Calculated properties

formula & space group & theory & mean atomic volume [Å^3/atom] \\
\hline
cubic GaZnPt & F$\bar{4}$3m & r2SCAN & 17.2 \\